Calculated properties

Crystal  Space group  Functional  Width of hyperbolic range [eV]  Mean interband ε2 from 800 to 2500 nm
Y2ScIn3  P4/mmm  r²SCAN  0.00  35
Sr2IrCu3Ga4  P-4m2  r²SCAN  0.00  42